Calculated properties

1. Sn2CuPtHfSc (space group R3m), temperature: 300: Boltzmann equation in PET-MAD, on a structure that the potential relaxed and DFT didn't mean lattice thermal conductivity at 300 K by the Boltzmann equation in a learned potential 6.40 W/(m K), lattice thermal conductivity in its best direction at 300 K by the Boltzmann equation in a learned potential 7.50 W/(m K), lattice thermal conductivity in its worst direction at 300 K by the Boltzmann equation in a learned potential 4.18 W/(m K), ratio of the best direction's lattice thermal conductivity to the worst's at 300 K by the Boltzmann equation in a learned potential 1.80, mean lattice thermal conductivity with one isotope of each element at 300 K by the Boltzmann equation in a learned potential 6.47 W/(m K), mean width of the phonons, as a share of their frequency, at 300 K by the Boltzmann equation in a learned potential 0.74 %
2. Hf2ZrCoNi2InBi2 (space group Cm), temperature: 300: Boltzmann equation in PET-MAD, on a structure that the potential relaxed and DFT didn't mean lattice thermal conductivity at 300 K by the Boltzmann equation in a learned potential 8.80 W/(m K), lattice thermal conductivity in its best direction at 300 K by the Boltzmann equation in a learned potential 9.77 W/(m K), lattice thermal conductivity in its worst direction at 300 K by the Boltzmann equation in a learned potential 8.18 W/(m K), ratio of the best direction's lattice thermal conductivity to the worst's at 300 K by the Boltzmann equation in a learned potential 1.19, mean lattice thermal conductivity with one isotope of each element at 300 K by the Boltzmann equation in a learned potential 8.86 W/(m K), mean width of the phonons, as a share of their frequency, at 300 K by the Boltzmann equation in a learned potential 0.76 %
3. KCuRh2O4 (space group P-3m1), temperature: 300: Boltzmann equation in PET-MAD, on a structure that the potential relaxed and DFT didn't mean lattice thermal conductivity at 300 K by the Boltzmann equation in a learned potential 33.44 W/(m K), lattice thermal conductivity in its best direction at 300 K by the Boltzmann equation in a learned potential 43.08 W/(m K), lattice thermal conductivity in its worst direction at 300 K by the Boltzmann equation in a learned potential 14.17 W/(m K), ratio of the best direction's lattice thermal conductivity to the worst's at 300 K by the Boltzmann equation in a learned potential 3.04, mean lattice thermal conductivity with one isotope of each element at 300 K by the Boltzmann equation in a learned potential 34.89 W/(m K), mean width of the phonons, as a share of their frequency, at 300 K by the Boltzmann equation in a learned potential 0.80 %
4. RbMoSbO6 (space group P41), temperature: 300: Boltzmann equation in PET-MAD, on a structure that the potential relaxed and DFT didn't mean lattice thermal conductivity at 300 K by the Boltzmann equation in a learned potential 1.23 W/(m K), lattice thermal conductivity in its best direction at 300 K by the Boltzmann equation in a learned potential 1.26 W/(m K), lattice thermal conductivity in its worst direction at 300 K by the Boltzmann equation in a learned potential 1.21 W/(m K), ratio of the best direction's lattice thermal conductivity to the worst's at 300 K by the Boltzmann equation in a learned potential 1.04, mean lattice thermal conductivity with one isotope of each element at 300 K by the Boltzmann equation in a learned potential 1.23 W/(m K), mean width of the phonons, as a share of their frequency, at 300 K by the Boltzmann equation in a learned potential 3.50 %
5. K6CdTl6Pb6 (space group R-3), temperature: 300: Boltzmann equation in PET-MAD, on a structure that the potential relaxed and DFT didn't mean lattice thermal conductivity at 300 K by the Boltzmann equation in a learned potential 0.24 W/(m K), lattice thermal conductivity in its best direction at 300 K by the Boltzmann equation in a learned potential 0.28 W/(m K), lattice thermal conductivity in its worst direction at 300 K by the Boltzmann equation in a learned potential 0.22 W/(m K), ratio of the best direction's lattice thermal conductivity to the worst's at 300 K by the Boltzmann equation in a learned potential 1.26, mean lattice thermal conductivity with one isotope of each element at 300 K by the Boltzmann equation in a learned potential 0.24 W/(m K), mean width of the phonons, as a share of their frequency, at 300 K by the Boltzmann equation in a learned potential 7.14 %
6. Mg12Se2S21 (space group P3), temperature: 300: Boltzmann equation in PET-MAD, on a structure that the potential relaxed and DFT didn't mean lattice thermal conductivity at 300 K by the Boltzmann equation in a learned potential 1.53 W/(m K), lattice thermal conductivity in its best direction at 300 K by the Boltzmann equation in a learned potential 1.61 W/(m K), lattice thermal conductivity in its worst direction at 300 K by the Boltzmann equation in a learned potential 1.39 W/(m K), ratio of the best direction's lattice thermal conductivity to the worst's at 300 K by the Boltzmann equation in a learned potential 1.16, mean lattice thermal conductivity with one isotope of each element at 300 K by the Boltzmann equation in a learned potential 1.55 W/(m K), mean width of the phonons, as a share of their frequency, at 300 K by the Boltzmann equation in a learned potential 2.32 %
7. ordered Ge0.5Si1.5As (space group C2/m), temperature: 300: Boltzmann equation in PET-MAD, on a structure that the potential relaxed and DFT didn't mean lattice thermal conductivity at 300 K by the Boltzmann equation in a learned potential 24.44 W/(m K), lattice thermal conductivity in its best direction at 300 K by the Boltzmann equation in a learned potential 42.20 W/(m K), lattice thermal conductivity in its worst direction at 300 K by the Boltzmann equation in a learned potential 9.69 W/(m K), ratio of the best direction's lattice thermal conductivity to the worst's at 300 K by the Boltzmann equation in a learned potential 4.35, mean lattice thermal conductivity with one isotope of each element at 300 K by the Boltzmann equation in a learned potential 25.15 W/(m K), mean width of the phonons, as a share of their frequency, at 300 K by the Boltzmann equation in a learned potential 0.50 %
8. MgKAs (space group P4/nmm), temperature: 300: Boltzmann equation in PET-MAD, on a structure that the potential relaxed and DFT didn't mean lattice thermal conductivity at 300 K by the Boltzmann equation in a learned potential 4.20 W/(m K), lattice thermal conductivity in its best direction at 300 K by the Boltzmann equation in a learned potential 5.44 W/(m K), lattice thermal conductivity in its worst direction at 300 K by the Boltzmann equation in a learned potential 1.73 W/(m K), ratio of the best direction's lattice thermal conductivity to the worst's at 300 K by the Boltzmann equation in a learned potential 3.15, mean lattice thermal conductivity with one isotope of each element at 300 K by the Boltzmann equation in a learned potential 4.27 W/(m K), mean width of the phonons, as a share of their frequency, at 300 K by the Boltzmann equation in a learned potential 1.51 %
9. ordered Ga0.5Al0.5P (space group R3m), temperature: 300: Boltzmann equation in PET-MAD, on a structure that the potential relaxed and DFT didn't mean lattice thermal conductivity at 300 K by the Boltzmann equation in a learned potential 50.15 W/(m K), lattice thermal conductivity in its best direction at 300 K by the Boltzmann equation in a learned potential 54.06 W/(m K), lattice thermal conductivity in its worst direction at 300 K by the Boltzmann equation in a learned potential 42.34 W/(m K), ratio of the best direction's lattice thermal conductivity to the worst's at 300 K by the Boltzmann equation in a learned potential 1.28, mean lattice thermal conductivity with one isotope of each element at 300 K by the Boltzmann equation in a learned potential 51.29 W/(m K), mean width of the phonons, as a share of their frequency, at 300 K by the Boltzmann equation in a learned potential 0.54 %
10. Sr2Al2TiGeO12B2 (space group P-3), temperature: 300: Boltzmann equation in PET-MAD, on a structure that the potential relaxed and DFT didn't mean lattice thermal conductivity at 300 K by the Boltzmann equation in a learned potential 4.32 W/(m K), lattice thermal conductivity in its best direction at 300 K by the Boltzmann equation in a learned potential 5.58 W/(m K), lattice thermal conductivity in its worst direction at 300 K by the Boltzmann equation in a learned potential 1.80 W/(m K), ratio of the best direction's lattice thermal conductivity to the worst's at 300 K by the Boltzmann equation in a learned potential 3.09, mean lattice thermal conductivity with one isotope of each element at 300 K by the Boltzmann equation in a learned potential 4.37 W/(m K), mean width of the phonons, as a share of their frequency, at 300 K by the Boltzmann equation in a learned potential 2.11 %
11. Ir2VLuSb2 (space group P-4m2), temperature: 300: Boltzmann equation in PET-MAD, on a structure that the potential relaxed and DFT didn't mean lattice thermal conductivity at 300 K by the Boltzmann equation in a learned potential 3.43 W/(m K), lattice thermal conductivity in its best direction at 300 K by the Boltzmann equation in a learned potential 3.88 W/(m K), lattice thermal conductivity in its worst direction at 300 K by the Boltzmann equation in a learned potential 2.52 W/(m K), ratio of the best direction's lattice thermal conductivity to the worst's at 300 K by the Boltzmann equation in a learned potential 1.54, mean lattice thermal conductivity with one isotope of each element at 300 K by the Boltzmann equation in a learned potential 3.44 W/(m K), mean width of the phonons, as a share of their frequency, at 300 K by the Boltzmann equation in a learned potential 1.42 %
12. BeSi2O5 (space group Ccc2), temperature: 300: Boltzmann equation in PET-MAD, on a structure that the potential relaxed and DFT didn't mean lattice thermal conductivity at 300 K by the Boltzmann equation in a learned potential 8.12 W/(m K), lattice thermal conductivity in its best direction at 300 K by the Boltzmann equation in a learned potential 9.42 W/(m K), lattice thermal conductivity in its worst direction at 300 K by the Boltzmann equation in a learned potential 7.05 W/(m K), ratio of the best direction's lattice thermal conductivity to the worst's at 300 K by the Boltzmann equation in a learned potential 1.34, mean lattice thermal conductivity with one isotope of each element at 300 K by the Boltzmann equation in a learned potential 8.14 W/(m K), mean width of the phonons, as a share of their frequency, at 300 K by the Boltzmann equation in a learned potential 1.63 %
13. HfCa3Si2O9 (space group P21/c), temperature: 300: Boltzmann equation in PET-MAD, on a structure that the potential relaxed and DFT didn't mean lattice thermal conductivity at 300 K by the Boltzmann equation in a learned potential 1.95 W/(m K), lattice thermal conductivity in its best direction at 300 K by the Boltzmann equation in a learned potential 2.41 W/(m K), lattice thermal conductivity in its worst direction at 300 K by the Boltzmann equation in a learned potential 1.61 W/(m K), ratio of the best direction's lattice thermal conductivity to the worst's at 300 K by the Boltzmann equation in a learned potential 1.50, mean lattice thermal conductivity with one isotope of each element at 300 K by the Boltzmann equation in a learned potential 1.96 W/(m K), mean width of the phonons, as a share of their frequency, at 300 K by the Boltzmann equation in a learned potential 2.71 %
14. Ni2Ag2TeO6 (space group C2/m), temperature: 300: Boltzmann equation in PET-OMat, on a structure that the potential relaxed and DFT didn't mean lattice thermal conductivity at 300 K by the Boltzmann equation in a learned potential 13.37 W/(m K), lattice thermal conductivity in its best direction at 300 K by the Boltzmann equation in a learned potential 15.50 W/(m K), lattice thermal conductivity in its worst direction at 300 K by the Boltzmann equation in a learned potential 11.37 W/(m K), ratio of the best direction's lattice thermal conductivity to the worst's at 300 K by the Boltzmann equation in a learned potential 1.36, mean lattice thermal conductivity with one isotope of each element at 300 K by the Boltzmann equation in a learned potential 13.61 W/(m K), mean width of the phonons, as a share of their frequency, at 300 K by the Boltzmann equation in a learned potential 1.57 %
15. KLi2Al3As2P2 (space group I-4m2), temperature: 300: Boltzmann equation in PET-MAD, on a structure that the potential relaxed and DFT didn't mean lattice thermal conductivity at 300 K by the Boltzmann equation in a learned potential 5.32 W/(m K), lattice thermal conductivity in its best direction at 300 K by the Boltzmann equation in a learned potential 7.18 W/(m K), lattice thermal conductivity in its worst direction at 300 K by the Boltzmann equation in a learned potential 1.60 W/(m K), ratio of the best direction's lattice thermal conductivity to the worst's at 300 K by the Boltzmann equation in a learned potential 4.50, mean lattice thermal conductivity with one isotope of each element at 300 K by the Boltzmann equation in a learned potential 5.38 W/(m K), mean width of the phonons, as a share of their frequency, at 300 K by the Boltzmann equation in a learned potential 1.32 %
16. CuBeF4 (space group C2/c), temperature: 300: Boltzmann equation in PET-MAD, on a structure that the potential relaxed and DFT didn't mean lattice thermal conductivity at 300 K by the Boltzmann equation in a learned potential 4.23 W/(m K), lattice thermal conductivity in its best direction at 300 K by the Boltzmann equation in a learned potential 6.34 W/(m K), lattice thermal conductivity in its worst direction at 300 K by the Boltzmann equation in a learned potential 2.25 W/(m K), ratio of the best direction's lattice thermal conductivity to the worst's at 300 K by the Boltzmann equation in a learned potential 2.82, mean lattice thermal conductivity with one isotope of each element at 300 K by the Boltzmann equation in a learned potential 4.24 W/(m K), mean width of the phonons, as a share of their frequency, at 300 K by the Boltzmann equation in a learned potential 2.81 %